Calculated properties

Q: What does r²SCAN on r²SCAN+rVV10 geometries give for an O atom (bonded to O, and to 2 Ga of the surface) of intact adsorbed O3 on pristine GaAs(110) (adsorbed at a surface density of 0.74 × 10¹⁴ per cm²) (remark: at best metastable, as a reacted form is lower; a bond of the surface opens)?
A: The Bader charge on O in the ground state is -0.73 e.

Task: estimate the HSE06 result for a Mg-for-Mo substitution in 2H-MoTe₂ (No. 194) (remark: this charge state isn't settled).
Answer: nearest-neighbour Mg–Te distance, charge state 0 2.78 Å, off-centre displacement of the Mg atom at charge 0 0.30 Å, nearest-neighbour Mg–Te distance, charge state -1 2.82 Å, off-centre displacement of the Mg atom at charge -1 0.08 Å, nearest-neighbour Mg–Te distance, charge state -2 2.81 Å and off-centre displacement of the Mg atom at charge -2 0.07 Å

Task: estimate the r²SCAN on HSE06 geometries result for a complex of a C-for-O substitution and a C-for-O substitution in ferroelectric orthorhombic HfO₂ (charge -1, spin 1/2, on the O site with 4 Hf at a mean 2.18 Å and the O site with 4 Hf at a mean 2.18 Å, about C1 symmetry, nucleus: Hf with 6 O at 2.05 to 2.42 Å and 1 C at 2.52 Å, 2.52 Å from the atom with the most spin) (remark: the electron may be partly the host's own).
Answer: net spin within the atom's Voronoi cell 0.055 electrons

Q: What does r²SCAN+rVV10 give for a surface Ru atom (bonded to 2 H and 9 Ru, and to Si of the adsorbate; level with the adsorbate-free surface's top heavy atom; one of 2 alike) beside intact adsorbed SiH2 on H-covered Ru(0001) (θ = 1 ML, fcc sites) (adsorbed at a surface density of 0.99 × 10¹⁴ per cm²) (remark: a bond of the surface opens)?
A: The minimum Ru–H bond length is 1.80 Å, the longest Ru–H bond length is 1.81 Å, the lower end of the Ru–Ru bond-length range is 2.65 Å, the upper end of the Ru–Ru bond-length range is 2.74 Å and the interatomic distance of the Ru-Si bond (substrate to adsorbate) is 2.36 Å.

Q: What does PBEsol on r²SCAN geometries give for vacancy-mediated K diffusion in RuSi (No. 221) (at a Ru lattice site with a paired Ru vacancy, rich limits bounded by the pure elements or by spontaneously forming vacancies, no competing compounds included) (remark: the same calculation in r2SCAN missed its lab check; may not be converged with the cell's size; an upper bound; diffusion in real samples may be far faster)?
A: The activation energy of diffusion with equilibrium vacancies, Ru-rich is 4.51 eV and the activation energy of diffusion with equilibrium vacancies, Si-rich is 3.59 eV.

Q: What does LAK on r²SCAN geometries give for an O atom (bonded to 3 In and 1 Zn at 2.08 to 2.22 Å) in amorphous In-Ga-Zn oxide (In:Ga:Zn = 10:1:1) (defect-free, quenched sample 5) (remark: such values missed their lab check; a learned potential made the glass)?
A: The ¹⁷O C_Q is -4.14 MHz.

Q: What does HSE06 on r²SCAN geometries give for BAs (No. 216) (constant hydrostatic P = −2 GPa, tension ∥ [111], other σij relaxed, σ and ε referenced to the state under P alone) (remark: not checked against measurements)?
A: The ideal tensile strength estimated at the r2SCAN peak strain is 28.5 GPa.

Task: estimate the HSE06 ΔSCF on r²SCAN geometries result for the nearest metal to an H on metal at an O vacancy holding one H (charge +1) in amorphous InGaO_x (In/Ga = 1/2) (remark: not checked against measurements; a learned potential made the glass; some sites aren't minima in HSE06; some sites include a lasting rearrangement of the glass).
Answer: site-to-site variation (1σ) in the Ga 2p core-level shift across the 21 sites where the atom in question is Ga 0.26 eV

Task: estimate the r²SCAN+rVV10 + harmonic transition-state theory on rescaled r²SCAN geometries and vibrations result for H hopping between interstitial positions in Nb₄N₃ (No. 139) (in the (001) plane, along the overall fastest direction, excluding tunneling, 1 bar H₂ atmosphere, hypothetical dilute solution without compound formation) (remark: not checked against measurements; a lower path may have been missed; beyond the dilute limit, so only a formal value).
Answer: log10 permeability in atoms/(m·s) at 100 °C -20.0, log10 permeability in atoms/(m·s) at 400 °C -2.2 and log10 permeability in atoms/(m·s) at 800 °C 6.1

Q: What does r2SCAN give for anatase TiO2 (I41/amd) with W on 6.25% of the Ti sites (1.8×10²¹ cm⁻³) (periodic array of neutral dopants, at the undoped r2SCAN lattice, no spin-orbit coupling) (remark: the same calculation in HSE06 missed its lab check)?
A: The m*_opt (undoped host, rigid bands, same electron concentration) is 1.47 m₀ and the unscreened plasma energy of the undoped host in the rigid-band approximation at the same electron concentration is 1.85 eV.

Task: estimate the HSE06 on r²SCAN geometries result for an O atom (bonded to 4 In; 3.40 Å from the defect) at interstitial H (charge -1; as a hydroxyl; nearest metals In at 2.6 Å, In at 2.7 Å, In at 2.7 Å, In at 2.9 Å and In at 3.5 Å) in non-crystalline In₂O₃ (remark: such values missed their lab check; a learned potential made the glass; it may ionize in a larger cell; metals trap two of the electrons, and in HSE06 such forms are almost never as stable as charge +1; includes a lasting rearrangement of the glass).
Answer: ¹⁷O C_Q 3.02 MHz

Task: estimate the binary-encounter-Bethe (BEB) theory on G0W0 levels//ωB97X-D3(BJ) result for gaseous GeHCl2 (name: dichlorogermyl radical) (remark: not checked against measurements).
Answer: electron energy at the peak of the ionisation cross section 64 eV

Task: estimate the r²SCAN ΔSCF on r²SCAN+rVV10 geometries result for a Si atom (in C3H9Si; bonded to 3 C, and to Pt of the surface) of the adsorbed product of the step SiHMe3 → SiMe3* + H* on clean Pt(111) (adsorbed at a surface density of 0.94 × 10¹⁴ per cm²) (remark: its lab check passed, but had no case like this; the program warned about the relaxation's electronic state; the product may have lower forms).
Answer: binding energy of the Si 2p3/2 photoemission line (zero at the Fermi level, calibrated using one measured line) 98.99 eV

Q: What does HSE06 give for an O atom (bonded to 1 Si at 1.63 Å, 1 Zr at 2.05 Å and 1 Hf at 2.77 Å; 4.1 Å from the defect's centre; at the interface) at an O vacancy with added 2 H (charge 0; 0.3 Å into the amorphous SiO2 from the interface) in a stack of orthorhombic Hf₀.₅Zr₀.₅O₂(100)/amorphous SiO₂ stack (remark: one small model of the interface; the alloy is an ordered stand-in; atoms move off their sites)?
A: The IAO-derived net atomic charge q(O) in the ground state is -0.88 e.

Q: What does DD-PBE0 on HSE06 geometries give for a complex of a F-for-O substitution and a N-for-O substitution in monoclinic ZrO₂ (No. 14) (charge +1, spin 1/2, on the O site with 3 Zr at a mean 2.09 Å and the O site with 3 Zr at a mean 2.09 Å, about C1 symmetry, nucleus: Zr with 5 O at 2.04 to 2.23 Å, 1 F at 2.20 Å and 1 N at 2.20 Å, 2.2 Å from the atom with the most spin) (remark: this charge is never the stable one)?
A: The e²qQ/h (⁹¹Zr) is -37.3 MHz and the net spin within the atom's Voronoi cell is -0.009 electrons.

Task: estimate the r2SCAN result for Si_Ga near the interface of the SiO₂-capped polar faces of GaN (GaN side of interface 1, the Ga-face (0001) of GaN facing SiO₂, 3.3 Å in, 4 N neighbours) (remark: one site in one model; the same calculation in HSE06 missed its lab check).
Answer: spacing of the (q/q−1) and (q+1/q) charge transition levels, U_eff = ε(q/q−1) − ε(q+1/q), at q = 0 0.74 eV

Task: estimate the r2SCAN result for Ti₂AlN (No. 194) (MAX phase, [21̄1̄0] uniaxial tension, transverse stresses relaxed).
Answer: true tensile stress at 1% strain 2.94 GPa, true tensile stress at 2.5% strain 7.02 GPa, true tensile stress at 5% strain 12.9 GPa, true tensile stress at 7.5% strain 17.5 GPa, true tensile stress at 10% strain 21.3 GPa and true tensile stress at 12.5% strain 24.7 GPa

Task: estimate the r²SCAN+rVV10//rev-vdW-DF2 result for BH₃ adsorbed on the (111) surface of Rh precovered with 2.5 Me-amd per nm² (1.57 nm² cell, Me-amd: N,N'-dimethylacetamidinate) (remark: the same calculation in rev-vdW-DF2 missed its lab check on clean surfaces; the slab's lower magnetic state isn't used).
Answer: adsorption energy, with more negative values meaning stronger binding -3.00 eV

Task: estimate the LAK on r²SCAN geometries result for a Ga atom (bonded to 6 O at 1.88 to 2.10 Å) in amorphous InGaO_x (In/Ga = 1/5) (melt-quench model no. 4, without defects) (remark: such values missed their lab check; a learned potential made the glass).
Answer: NQCC C_Q for Ga-71 10.9 MHz

Task: estimate the r²SCAN with semicore states result for an O atom (bonded to 3 In at 2.04 to 2.16 Å) in amorphous InGaO_x (In/Ga = 1/1) (melt-quench model no. 6, without defects) (remark: such values missed their lab check; a learned potential made the glass).
Answer: ¹⁷O C_Q 5.18 MHz

Q: What does RPBE//r²SCAN+rVV10 give for the reaction CuCl2(NH3)* + NH3(g) → CuCl2(NH3)2* at a top Cu atom (originally bonded to 3 O) on pristine CuO(111) surface (simulation cell with a 1.39 nm² cross-section parallel to the surface) (remark: not checked against measurements; a state may be metastable; an electron also moves, which the equation doesn't show; another spin state is close in energy; its electronic state is in doubt; r2SCAN+rVV10 distorts this crystal's cell)?
A: The ΔE_rxn for the ligand-uptake step is -0.37 eV.

Task: estimate the HSE06 result for W on In's site next to a vacancy of Zn in InGaZnO4 (P2/m) (Ga and Zn ordered in rows, charge 0, spin 1/2, on the In site with 6 O at a mean 2.19 Å, about C1 symmetry, nucleus: In with 6 O at 2.15 to 2.23 Å, 3.34 Å from the atom with the most spin) (remark: sensitive to the k-mesh; the isotropic part lacks core polarization).
Answer: isotropic part of the ¹¹⁵In hyperfine interaction 410 MHz and anisotropic ¹¹⁵In hyperfine interaction constant b (A∥ = a + 2b) 4.60 MHz

Q: What does rev-vdW-DF2 give for HfSe₂ under SnSSe (S-Sn-Se from the bottom), AbC AcB-stacked bilayer (registry given bottom first, anions in caps, strained to a shared lattice constant a) (remark: not checked against measurements; rough, as the gap is nearly or fully closed; sensitive to the choice of valence shells)?
A: The vertical separation between the closest atomic planes of neighboring layers is 2.978 Å.

Task: estimate the r²SCAN ΔSCF on r²SCAN+rVV10 geometries result for an N atom (in C6H18N3Ti; bonded to 2 C and Ti) of the adsorbed product of the step Ti(NMe2)4 → Ti(NMe2)3* + NMe2* on clean Pd(111) (adsorbed at a surface density of 0.95 × 10¹⁴ per cm²) (remark: its lab check passed, but had no case like this; the product may have lower forms).
Answer: binding energy of the N 1s photoemission line (zero at the Fermi level, calibrated using one measured line) 397.77 eV